Calculated properties

| formula | space group | system | theory | minimum Cr–O interatomic distance in charge state +1 [Å] | displacement of Cr from the lattice site in charge state +1 [Å] | minimum Cr–O interatomic distance in charge state 0 [Å] |
|---|---|---|---|---|---|---|
| B-Nb2O5 | C2/c, No. 15 | chromium atom occupying a niobium lattice site (CrNb) | DD-RSH-CAM | 1.88 | 0.25 | 1.89 |